Calculated properties

| formula | symmetry | functional | result |
|---|---|---|---|
| alpha-VO(SO4) | P4/n | DFT (r2SCAN) | total magnetic moment per atom 0.14 μB/atom |
| Y2ZnGe | Amm2 | DFT (r2SCAN) | enthalpy of formation -0.75 eV per atom |
| Li2FePdO4 | P2/m | DFT (r2SCAN) | enthalpy of formation -1.46 eV per atom |
| CaY2O4 | Cmc21 | hybrid DFT (HSE06) | theoretical band gap 4.66 eV |